According to r2SCAN+rVV10, the band of the antisymmetric N-C stretch of CH3 bonded to N (mixed with the rock of CH3 bonded to N; one mode per cell) at the reacting site after the step O-H* + SiMe2(NMe2)2 → O-SiMe2(NMe2)* + HNMe2 on hydroxylated α-cristobalite SiO₂(101) (single silanols, 4.9 OH/nm²) (slab model with a cell area of 1.6 nm²) (remark: such values missed their lab check in r2SCAN+rVV10; the product may have lower forms) has a harmonic vibrational frequency of 1152 cm⁻¹.